Calculated properties

Q: What does ωB97X-D3(BJ) give for gaseous GaMe2(hfac)⁺ (doublet, cation of: (hexafluoroacetylacetonato)dimethylgallium)?
A: The ∠O–Ga–O is 95 °.